[r2SCAN] wurtzite BeS: computed smallest direct band-gap energy Eg,dir = 5.64 eV
[r2SCAN+rVV10] HoAuS2 (R-3m): mass density = 6.86 g cm⁻³, formation energy ΔEcp relative to the most competing phases = 67 meV atom⁻¹